{"compound": "HfRhPdCu", "space_group": "Pmmm", "method": "DFT (r2SCAN)", "Fermi-level density of states [per eV per atom]": 0.17}
{"compound": "thallium magnesium tin fluoride Tl4Mg3SnF12", "space_group": "Im-3m", "method": "DFT (r2SCAN)", "me* [m_0]": 0.50}
{"compound": "Mg-Pd-In compound Mg3Pd3In2", "space_group": "Immm", "method": "DFT (r2SCAN)", "mean Mg Bader volume [Å^3]": 6.2, "mean Pd Bader volume [Å^3]": 26.6, "mean In Bader volume [Å^3]": 25.2}
{"compound": "PbZrO4", "space_group": "I41/a", "method": "GW (G0W0 from r2SCAN)", "calculated smallest valence-to-conduction band separation at the same k-point [eV]": 3.04, "renormalisation factor Z at the valence-band maximum": 0.74, "spectral weight of the quasiparticle peak at the CBM": 0.79, "calculated band-gap energy (incl. SOC) [eV]": 3.06, "calculated minimum direct band gap with spin-orbit coupling [eV]": 3.06}
{"compound": "Cu-Al compound CuAl", "space_group": "Cm", "method": "DFT (r2SCAN)", "Cu 3d PDOS per atom integrated over occupied states": 9.7, "occupied Cu 3d band center relative to the Fermi level [eV]": -4.01, "Al 3p PDOS per atom integrated over occupied states": 2.5, "occupied Al 3p band center relative to the Fermi level [eV]": -4.73}
{"compound": "K3MgCd2Cl9", "space_group": "P-3m1", "method": "r2SCAN+rVV10", "electron DOS effective mass [m_0]": 0.33, "effective density of states in the conduction band at 300 K [cm⁻³]": 4.7e+18, "energy separation to the next conduction band [eV]": 2.32, "hole mass [m_0]": 2.8, "hole density-of-states effective mass [m_0]": 11, "NV (300 K) [cm⁻³]": 8.7e+20}
{"compound": "SeS (selenium monosulfide)", "space_group": "C2", "method": "r2SCAN+rVV10", "bulk/shear modulus ratio": 1.87, "longitudinal acoustic velocity [km s⁻¹]": 2.54, "transverse wave speed cT [km s⁻¹]": 1.42, "average sound speed v_avg [km s⁻¹]": 1.58, "characteristic Debye temperature Θ [K]": 157, "minimal lattice thermal conductivity (k_min) [W/m·K]": 0.33}
{"compound": "calcium nickel phosphide CaNi12P6", "space_group": "R-3m", "method": "DFT (r2SCAN)", "reflectance at a wavelength of 450 nm [%]": 41, "reflectance at a wavelength of 550 nm [%]": 42, "reflectance at a wavelength of 633 nm [%]": 47, "reflectance at a wavelength of 650 nm [%]": 48}
{"compound": "Ca2AlO3Cl", "space_group": "P4/nmm", "method": "r2SCAN+rVV10", "me* [m_0]": 0.80}
{"compound": "rubidium potassium bromide Rb3KBr4", "space_group": "Pm-3m", "method": "r2SCAN+rVV10", "electric field gradient Vzz at K [×10²¹ V/m²]": 0.00}
{"compound": "scandium iridium germanide ScIr3Ge7", "space_group": "R-3c", "method": "DFT (r2SCAN)", "average partial charge on scandium by Bader partitioning [e]": 1.72, "average partial charge on iridium by Bader partitioning [e]": -1.13, "average partial charge on germanium by Bader partitioning [e]": 0.24}
{"compound": "Ba2Ag4In3Sn", "space_group": "P-4m2", "method": "DFT (r2SCAN)", "N_5d(EF) of Ba in states/(eV·Ba atom)": 0.70, "N_4d(EF) of Ag in states/(eV·Ag atom)": 0.067, "N_5s(EF) of In in states/(eV·In atom)": 0.063, "N_5p(EF) of In in states/(eV·In atom)": 0.87, "N_5s(EF) of Sn in states/(eV·Sn atom)": 0.057, "N_5p(EF) of Sn in states/(eV·Sn atom)": 0.48}
{"compound": "C8H14Cl2Cu2N4S2", "space_group": "P2_1/c", "method": "r2SCAN+rVV10 shifted to the HSE06 gap", "refractive index n at 19° from [100] (λ = 589 nm)": 1.90, "refractive index along the b axis at 589 nm": 1.92, "refractive index at 589 nm at 20° to the c axis": 2.29}
{"compound": "Ba-Ag-In compound BaAgIn", "space_group": "C2/m", "method": "DFT (r2SCAN)", "shortest Ag–In distance [angstrom]": 2.92, "shortest Ba–Ag distance [angstrom]": 3.45}
{"compound": "manganese gallium molybdenum oxide MnGa2MoO6", "space_group": "C2/c", "method": "r2SCAN+U", "modulus of the gallium nuclear quadrupole coupling e²Qq/h [MHz]": 17.4, "highest NQR transition frequency for Ga [MHz]": 9.17, "electric field gradient Vzz at Mo [×10²¹ V/m²]": 15.0, "EFG asymmetry (Mo)": 0.31, "modulus of the molybdenum nuclear quadrupole coupling e²Qq/h [MHz]": 7.97, "highest NQR transition frequency for Mo [MHz]": 2.35}
{"compound": "AcAgHg", "space_group": "P-6m2", "method": "DFT (r2SCAN)", "reflectance at a wavelength of 450 nm [%]": 47, "reflectance at a wavelength of 550 nm [%]": 69, "reflectance at a wavelength of 633 nm [%]": 73, "reflectance at a wavelength of 650 nm [%]": 73}
{"compound": "BiSbO3", "space_group": "C2/c", "method": "hybrid DFT (HSE06)", "calculated smallest valence-to-conduction band separation at the same k-point [eV]": 3.07, "calculated band-gap energy (incl. SOC) [eV]": 2.56, "calculated minimum direct band gap with spin-orbit coupling [eV]": 2.56}
{"compound": "Ta-Ir compound Ta7Ir", "space_group": "Pm-3", "method": "DFT (r2SCAN)", "V/N [Å³ per atom]": 17.6}
{"compound": "ferroelastic lead(II) phosphate", "experimental value": "refractive index = 1.97", "method": "r2SCAN shifted to the HSE06 gap with spin–orbit coupling", "n∞": 2.05, "ion-clamped dielectric constant": 4.21, "refractive index n (λ = 589 nm)": 2.10, "optical birefringence (λ → ∞)": 0.032, "Δn(589 nm)": 0.037, "Vd": 28}
{"compound": "C14H14CoN8O2", "space_group": "P21/c", "method": "hybrid DFT (HSE06)", "calculated band gap [eV]": 2.65}
{"compound": "neodymium nickel boride NdNi4B", "space_group": "P6/mmm", "method": "DFT (r2SCAN)", "ε2^inter(3 eV)": 13, "ε2^inter(5 eV)": 6.1}
{"compound": "hafnium nickel phosphide Hf2Ni2P3", "space_group": "C2/m", "method": "DFT (r2SCAN)", "reflectance at a wavelength of 450 nm [%]": 44, "reflectance at a wavelength of 550 nm [%]": 46, "reflectance at a wavelength of 633 nm [%]": 48, "reflectance at a wavelength of 650 nm [%]": 49}
{"compound": "PdN2F3", "space_group": "C2/m", "method": "r2SCAN+rVV10 shifted to the HSE06 gap", "refractive index n at 19° from [100] (λ = 589 nm)": 1.76, "refractive index at 589 nm at 44° to the c axis": 1.86, "refractive index along the b axis at 589 nm": 3.42}
{"compound": "CuIn3Sb2Te2", "space_group": "P-4m2", "method": "r2SCAN+rVV10", "electron DOS effective mass [m_0]": 0.023, "effective density of states in the conduction band at 300 K [cm⁻³]": 9e+16, "energy separation to the next conduction band [eV]": 1.33, "hole mass [m_0]": 0.58, "hole density-of-states effective mass [m_0]": 1.4, "NV (300 K) [cm⁻³]": 4e+19}